Calculated properties

[r²SCAN ΔSCF on r²SCAN+rVV10 geometries] am-SiO2 with a surface OH concentration of 4.1 per nm², S atom (bonded to O and Si of the surface) of adsorbed atomic S, coverage 0.69 × 10¹⁴ cm⁻² (remark: its lab check passed, but had no case like this; one small patch, and a learned potential made the glass; the surface is metastable, as it has a lower form; a bond of the surface opens): sulfur 2p3/2 ionisation energy referred to the adsorbate-free surface's vacuum level after calibration against a single measured line = 169.85 eV
[PBEsol ΔSCF on r²SCAN+rVV10 geometries] clean RuAl(110), S atom (bonded to H and C, and to 2 Ru of the surface) of intact adsorbed EtSH, coverage 1.00 × 10¹⁴ cm⁻² (remark: its lab check passed, but had no case like this; at best metastable, as a reacted form is lower): S 2p3/2 binding energy (referenced to the Fermi level, calibrated to one measured line) = 164.10 eV
[RPBE ΔSCF on r²SCAN+rVV10 geometries] gaseous sulfur dioxide (SO2), S atom (bonded to 2 O), free gas-phase molecule: S 2p3/2 XPS binding energy on the vacuum scale with single-line experimental calibration = 174.44 eV, S 2p3/2 CLS relative to S coordinated to 2 H in an isolated H2S molecule = 4.24 eV
[r²SCAN ΔSCF on r²SCAN+rVV10 geometries] pristine rhodium (111) substrate, S atom (bonded to 2 O, and to 2 Rh of the surface) of intact adsorbed SO2, coverage 1.01 × 10¹⁴ cm⁻²: S 2p3/2 binding energy (referenced to the Fermi level, calibrated to one measured line) = 164.99 eV
[RPBE ΔSCF on r²SCAN+rVV10 geometries] pristine tungsten (110) substrate, S atom (in C6H13S; bonded to C, and to 3 W of the surface) of reacted HexSH (split into C6H13S (on W) and H (on W)), coverage 0.88 × 10¹⁴ cm⁻² (remark: its lab check passed, but had no case like this; other products may be lower): S 2p3/2 binding energy (referenced to the Fermi level, calibrated to one measured line) = 162.95 eV
[HSE06 ΔSCF on r²SCAN+rVV10 geometries] clean Si(100)-p(2×2) surface with asymmetric dimers, S atom (bonded to 4 F, and to 2 Si of the surface) of intact adsorbed SF4, coverage 0.85 × 10¹⁴ cm⁻² (remark: its lab check passed, but had no case like this; at best metastable, as a reacted form is lower; less sure, as electrons probably drifted into a level that the hole pulls down): sulfur 2p3/2 ionisation energy referred to the adsorbate-free surface's vacuum level after calibration against a single measured line = 172.47 eV
[PBEsol ΔSCF on r²SCAN+rVV10 geometries] pristine molybdenum (110) substrate, S atom (in C6H5S; bonded to C, and to 3 Mo of the surface) of reacted PhSH (split into C6H5S (on Mo) and H (on Mo)), coverage 0.89 × 10¹⁴ cm⁻² (remark: its lab check passed, but had no case like this; other products may be lower): S 2p3/2 binding energy (referenced to the Fermi level, calibrated to one measured line) = 162.91 eV
[r²SCAN ΔSCF on HSE06 geometries] Si(001) with an overlayer of SiO2 (model 2), added S atom (bonded to 2 Si at 2.10 to 2.16 Å with an angle of 103°; 0.9 Å into the Si from the interface) at a regular Si-Si bond with added S (charge 0; 1.6 Å into the Si from the interface) in a stack (remark: atoms' shifts narrowly missed their lab check; one small model of the interface; the passivant doesn't stay bonded at the defect; the named bond stays whole, and another breaks): S 2p3/2 BE (vs. Si VBM, calibrated to one measured peak) = 161.51 eV
[RPBE ΔSCF on r²SCAN+rVV10 geometries] clean TiN(100), S atom (bonded to H and C, and to Ti of the surface) of intact adsorbed PhSH, coverage 0.86 × 10¹⁴ cm⁻² (remark: its lab check passed, but had no case like this): S 2p3/2 binding energy (referenced to the Fermi level, calibrated to one measured line) = 164.43 eV
[RPBE ΔSCF on r²SCAN+rVV10 geometries] clean NiAl(110), S atom (bonded to 2 Ni and 2 Al of the surface) of reacted SF4 (split into S (on Al and Ni), 2 × F (on Al and Ni) and 2 × F (on Al)), coverage 1.08 × 10¹⁴ cm⁻² (remark: its lab check passed, but had no case like this; other products may be lower): S 2p3/2 binding energy (referenced to the Fermi level, calibrated to one measured line) = 161.46 eV
[HSE06 ΔSCF on r²SCAN+rVV10 geometries] hydroxylated wurtzite ZnO(0001) surface with 5.6 OH per nm² in bridge sites, S atom (in C2H5S; bonded to C, and to Zn of the surface; accepting an H bond from O) of reacted EtSH (split into C2H5S (on Zn) and H (on O)), coverage 0.92 × 10¹⁴ cm⁻² (remark: its lab check passed, but had no case like this; the slab has an unscreened polarization field; the slab's own field lowers the top's lines by roughly 0.2 eV against the substrate's; other products may be lower): sulfur 2p3/2 ionisation energy referred to the adsorbate-free surface's vacuum level after calibration against a single measured line = 165.01 eV
[PBEsol ΔSCF on r²SCAN+rVV10 geometries] pristine copper (111) substrate, S atom (bonded to H and C, and to Cu of the surface) of intact adsorbed PhSH, coverage 1.14 × 10¹⁴ cm⁻² (remark: its lab check passed, but had no case like this): S 2p3/2 binding energy (referenced to the Fermi level, calibrated to one measured line) = 163.90 eV
[RPBE ΔSCF on r²SCAN+rVV10 geometries] pristine ruthenium (0001) substrate, S atom (bonded to 2 H, and to 2 Ru of the surface) of intact adsorbed H2S, coverage 0.99 × 10¹⁴ cm⁻² (remark: at best metastable, as a reacted form is lower): S 2p3/2 binding energy (referenced to the Fermi level, calibrated to one measured line) = 164.17 eV
[r²SCAN ΔSCF on r²SCAN+rVV10 geometries] hydroxylated monoclinic HfO2(-111) surface (2.3 terminal OH/nm², 2.3 bridging OH/nm²), S atom (in CH3O3S; bonded to 3 O and C) of the adsorbed product of the step OH* + MeSO3H → O3SMe* + H2O, coverage 0.76 × 10¹⁴ cm⁻² (remark: its lab check passed, but had no case like this; the product may have lower forms): sulfur 2p3/2 ionisation energy referred to the adsorbate-free surface's vacuum level after calibration against a single measured line = 173.87 eV
[PBEsol ΔSCF on r²SCAN+rVV10 geometries] clean AlN(10-10), S atom (in F3S; bonded to 3 F, and to N of the surface) of reacted SF6 (split into F3S (on N) and 3 × F (on Al)), coverage 1.08 × 10¹⁴ cm⁻² (remark: its lab check passed, but had no case like this; other products may be lower; less sure, as electrons probably drifted into a level that the hole pulls down; functionals disagree widely): sulfur 2p3/2 ionisation energy referred to the adsorbate-free surface's vacuum level after calibration against a single measured line = 176.07 eV
[PBEsol ΔSCF on r²SCAN+rVV10 geometries] H-terminated Si0.5Ge0.5(100)-(2×1) (one H per dimer atom), S atom (in ClOS; bonded to O and Cl) of reacted SOCl2 (split into ClOS (on Si) and Cl (on Ge)), coverage 0.82 × 10¹⁴ cm⁻² (remark: its lab check passed, but had no case like this; one random arrangement of the alloy; other products may be lower; less sure, as electrons probably drifted into a level that the hole pulls down): sulfur 2p3/2 ionisation energy referred to the adsorbate-free surface's vacuum level after calibration against a single measured line = 169.12 eV